Simulation summary

Q: What does r²SCAN+U give for SrW2O6 (C2/m) (at 300 K)?
A: The 50% thermal conductivity accumulation frequency is 54 cm^-1 and the 90% thermal conductivity accumulation frequency is 231 cm^-1.

Q: What does r²SCAN and r²SCAN+rVV10 give for Ga2Te2S (Imm2)?
A: The n (E ∥ a) is 2.888, the n_b is 2.876 and the refractive index for light polarized along the c axis is 2.690.

Task: estimate the r²SCAN with spin–orbit coupling result for electrons in LaPO4 (P21/c) (remark: The electrons are so heavy that they may hop rather than move in bands, which the calculation assumes).
Answer: thermoelectric power at 900 K and a carrier density of 1e+18 cm⁻³ -928 μV K⁻¹, thermoelectric power at 900 K and a carrier density of 1e+19 cm⁻³ -730 μV K⁻¹, thermoelectric power at 900 K and a carrier density of 1e+20 cm⁻³ -531 μV K⁻¹ and thermoelectric power at 900 K and a carrier density of 1e+21 cm⁻³ -332 μV K⁻¹

Task: estimate the r²SCAN result for LaGaO2S (P4mm, no. 99).
Answer: ferroelectric switching barrier (upper bound) 390 meV/atom, ideal polarisation reversal field (upper limit) 54.5 MV/cm and excess energy of the non-polar reference phase over the polar crystal 390 meV/atom

Q: What does r²SCAN+rVV10 give for Ag2ScAlSe4 (Pmn21)?
A: The averaged Ag self-IFC is 50 N/m, the averaged Sc self-IFC is 151 N/m, the averaged Al self-IFC is 166 N/m and the averaged Se self-IFC is 125 N/m.

Task: estimate the r²SCAN result for C49 HfGe2.
Answer: a-axis CTE at 300 K 12.7 ×10⁻⁶ K⁻¹, thermal expansion coefficient along the b axis at 300 K 7.3 ×10⁻⁶ K⁻¹ and α_c(300 K) 10.9 ×10⁻⁶ K⁻¹

Q: What does HSE06 with spin–orbit coupling give for electrons in YZnSn (P63/mmc)?
A: The thermoelectric power at 900 K and a carrier density of 1e+18 cm⁻³ is -26 μV K⁻¹, the thermoelectric power at 900 K and a carrier density of 1e+19 cm⁻³ is -26 μV K⁻¹, the thermoelectric power at 900 K and a carrier density of 1e+20 cm⁻³ is -26 μV K⁻¹ and the thermoelectric power at 900 K and a carrier density of 1e+21 cm⁻³ is -27 μV K⁻¹.

Task: estimate the r²SCAN with spin–orbit coupling result for n-type conduction in SiAsS3 (C2/m, no. 12).
Answer: thermoelectric power at 300 K and a carrier density of 1e+18 cm⁻³ -563 μV K⁻¹, thermoelectric power at 300 K and a carrier density of 1e+19 cm⁻³ -368 μV K⁻¹, thermoelectric power at 300 K and a carrier density of 1e+20 cm⁻³ -191 μV K⁻¹ and thermoelectric power at 300 K and a carrier density of 1e+21 cm⁻³ -64 μV K⁻¹

Q: What does r²SCAN give for La5Pd2O12 (C2/m, no. 12)?
A: The phonon band center is 301 cm^-1, the θ_D (from mean phonon frequency) is 578 K, the width of the widest forbidden frequency range between phonon bands is 0 cm^-1, the zero-point energy correction is 56.0 meV/atom and the specific heat at constant volume at 298 K is 0.354 J g⁻¹ K⁻¹.

Task: estimate the r²SCAN with spin–orbit coupling result for n-type conduction in AgInGeSe4 (I-4, no. 82).
Answer: maximum power factor divided by relaxation time at 300 K 1.5 ×10¹⁰ W/(m K² s), maximum power factor divided by relaxation time at 600 K 4.1 ×10¹⁰ W/(m K² s) and maximum power factor divided by relaxation time at 900 K 10 ×10¹⁰ W/(m K² s)

Q: What does HSE06 with spin–orbit coupling give for Ba4Zr3S10 (I4/mmm, no. 139)?
A: The thermoelectric power of the undoped crystal at 600 K with density-of-states scattering is -1017 μV K⁻¹ and the thermoelectric power of the undoped crystal at 900 K with density-of-states scattering is -686 μV K⁻¹.

Task: estimate the r²SCAN result for Cu6TaNbSe8 (F-43m, no. 216).
Answer: highest phonon frequency ω_max 321 cm^-1, ω_LO,max at Γ 321 cm^-1, phonon band center 155 cm^-1, θ_D (from mean phonon frequency) 298 K, width of the widest forbidden frequency range between phonon bands 57 cm^-1 and zero-point energy correction 28.9 meV/atom

Q: What does r²SCAN give for CaLa2HfO6 (R3, no. 146)?
A: The static dielectric constant ε_0 is 21.0.

Q: What does r²SCAN with spin–orbit coupling give for Sr2Bi2O2Se3 (C2/m) (remark: The undoped crystal's own electrons and holes change the coefficient by 10 μV/K or more up to 10¹⁸ per cm³ at 900 K, and the second set's often at heavier doping and lower temperature too. Those values hang on the gap, and on giving electrons and holes the same relaxation time. r2SCAN usually makes a gap too narrow. HSE06 gives these bands a gap of 1.25 eV)?
A: The Seebeck coefficient S of the undoped material at 600 K is 140 μV K⁻¹ and the Seebeck coefficient S of the undoped material at 900 K is 132 μV K⁻¹.

Q: What does r²SCAN+U give for Cr2VO5 (I41/amd, no. 141) (calculated at 600 K)?
A: The lattice contribution to the thermal conductivity along a within one grain of size 100 nm is 7.4 W m⁻¹ K⁻¹, the lattice thermal conductivity along the b axis within a single 100 nm grain is 7.4 W m⁻¹ K⁻¹ and the c-axis κ_ph within one 100 nm crystallite is 2.6 W m⁻¹ K⁻¹.

Task: estimate the r²SCAN+rVV10 result for Ba3O (Cmme, no. 67) (remark: has imaginary modes).
Answer: frequency of the most unstable phonon mode -20 cm^-1 and highest phonon frequency ω_max 411 cm^-1

Task: estimate the r²SCAN+U result for MgMnInO4 (P4122).
Answer: rms thermal displacement of O atoms parallel to c at 298 K 0.080 Å and square root of the mean-square displacement (MSD) of O along an axis normal to c at 298 K 0.074 Å

Task: estimate the r²SCAN and HSE06 result for Gd11Y5O24 (C2, no. 5).
Answer: static dielectric constant ε_0 13.6

Q: What does r²SCAN give for Ba2CuO2F (R-3m, no. 166)?
A: The averaged Ba self-IFC is 100 N/m, the averaged Cu self-IFC is 207 N/m, the averaged O self-IFC is 156 N/m and the averaged F self-IFC is 29 N/m.

Q: What does r²SCAN give for Mg2OS (Pmmn, no. 59)?
A: The fixed-lattice el-ph contribution to dE_g/dT at 300 K is -0.49 meV/K, the constant-volume zero-point band-gap renormalisation is -323 meV and the vibrational correction to the static bandgap at 300 K without lattice expansion is -393 meV.

Q: What does r²SCAN give for InAsO4·H2O (P-1)?
A: The high-frequency dielectric constant is 3.12, the lattice contribution to the static dielectric constant is 4.78, the refractive index is 1.77, the optical birefringence is 0.033, the R (below E_g) is 0.077 and the electronic dipole polarizability is 9.79 Å³ per formula unit.

Task: estimate the r²SCAN with spin–orbit coupling result for holes in the valence band of La4SiO8 (Pnma, no. 62).
Answer: thermoelectric power at 900 K and a carrier density of 1e+18 cm⁻³ 795 μV K⁻¹, thermoelectric power at 900 K and a carrier density of 1e+19 cm⁻³ 597 μV K⁻¹, thermoelectric power at 900 K and a carrier density of 1e+20 cm⁻³ 398 μV K⁻¹ and thermoelectric power at 900 K and a carrier density of 1e+21 cm⁻³ 200 μV K⁻¹

Q: What does r²SCAN+rVV10 give for ZrP2S7 (Fddd, no. 70)?
A: The lattice vibrational free energy at 50 K is 51 meV/atom, the lattice vibrational free energy at 100 K is 49 meV/atom, the lattice vibrational free energy at 200 K is 36 meV/atom, the lattice vibrational free energy at 298 K is 14 meV/atom, the lattice vibrational free energy at 600 K is -92 meV/atom and the lattice vibrational free energy at 1000 K is -289 meV/atom.

Task: estimate the r²SCAN result for BiAlO3 (Pmc21, no. 26) (calculated at 300 K).
Answer: phononic part of the thermal conductivity 4.4 W m⁻¹ K⁻¹, k_L (no isotope scattering) 4.4 W m⁻¹ K⁻¹, phonon thermal conductivity κ_ph in grains of size 100 nm 3.1 W m⁻¹ K⁻¹, phonon thermal diffusivity 1.7 mm²/s, volumetric specific heat at constant volume 2.67 MJ/(m³ K) and heat-capacity-weighted anharmonic linewidth-to-frequency ratio in percent 4.0

Q: What does r²SCAN+rVV10 give for In3AsS3 (Cm, no. 8)?
A: The E_f is -0.58 eV per atom.

Task: estimate the r²SCAN with spin–orbit coupling result for CdIn4P4S (R3m) (remark: The undoped crystal's own electrons and holes change the coefficient by 10 μV/K or more up to 10¹⁸ per cm³ at 900 K, and the second set's often at heavier doping and lower temperature too. Those values hang on the gap, and on giving electrons and holes the same relaxation time. r2SCAN usually makes a gap too narrow. HSE06 gives these bands a gap of 1.28 eV).
Answer: σ/τ (undoped, 600 K) 0.00043 ×10¹⁸ per Ω m s and σ/τ (undoped, 900 K) 0.015 ×10¹⁸ per Ω m s

Q: What does r²SCAN give for ordered In0.25Al0.75N (Cm, no. 8)?
A: The static dielectric constant ε_0 is 9.1.

Q: What does r²SCAN give for RaNb2O6 (P21/c, no. 14)?
A: The averaged Ra self-IFC is 96 N/m, the averaged Nb self-IFC is 500 N/m and the averaged O self-IFC is 207 N/m.

Task: estimate the r²SCAN with spin–orbit coupling result for K5AuP2 (P63/mmc, no. 194) (remark: The undoped crystal's own electrons and holes change the coefficient by 10 μV/K or more up to 10¹⁸ per cm³ at 600 K and up to 10¹⁹ at 900 K, and the second set's often at heavier doping and lower temperature too. Those values, of which some even have their sign reversed, hang on the gap, and on giving electrons and holes the same relaxation time. r2SCAN usually makes a gap too narrow. HSE06 gives these bands a gap of 1.23 eV).
Answer: σ/τ (undoped, 600 K) 0.0024 ×10¹⁸ per Ω m s and σ/τ (undoped, 900 K) 0.069 ×10¹⁸ per Ω m s

Q: What does r²SCAN with spin–orbit coupling give for n-type conduction in double perovskite Ba2ScSbO6?
A: The thermoelectric power at 900 K and a carrier density of 1e+18 cm⁻³ is -664 μV K⁻¹, the thermoelectric power at 900 K and a carrier density of 1e+19 cm⁻³ is -466 μV K⁻¹, the thermoelectric power at 900 K and a carrier density of 1e+20 cm⁻³ is -272 μV K⁻¹ and the thermoelectric power at 900 K and a carrier density of 1e+21 cm⁻³ is -107 μV K⁻¹.

Q: What does r²SCAN give for Y6MnSn2S14 (P3, no. 143) (calculated at 600 K)?
A: The lattice contribution to the thermal conductivity along a within one grain of size 100 nm is 0.67 W m⁻¹ K⁻¹, the lattice thermal conductivity along the b axis within a single 100 nm grain is 0.67 W m⁻¹ K⁻¹ and the c-axis κ_ph within one 100 nm crystallite is 0.71 W m⁻¹ K⁻¹.

Q: What does r²SCAN give for DyAsTe (Pnma, no. 62)?
A: The static dielectric constant ε_0 is 24.8.